r2SCAN+rVV10 gives the (0001) face of Au1 Cu5 Li11 Na1 Sn6 (space group #156) a surface energy γ of 0.51 J/m². r2SCAN+rVV10 gives the (011̄1) face of Ba2 O1 (space group #164) a surface energy γ of 0.35 J/m². PBEsol predicts that the (021) face of N1 Ni2 Pt1 (space group #63) (spin polarisation off) has a surface energy γ of 0.70 J/m². r²SCAN predicts that the (130) face of Ba1 N6 Zr4 (space group #63) has a surface energy γ of 1.09 J/m². LDA predicts that the (101̄1) face of Ni2 Y1 (space group #191) (spin polarisation off) has a surface energy γ of 1.56 J/m². r²SCAN gives the (011̄2) face of Al1 Cu1 Li1 (space group #156) a surface energy γ of 1.15 J/m². r²SCAN predicts that the (21-1) surface of Li4TeO5 (space group P-1) has a surface energy γ of 0.88 J/m². r²SCAN predicts that the (123̄2) face of Al3 Fe1 Ti2 (space group #166) has a surface energy γ of 1.91 J/m².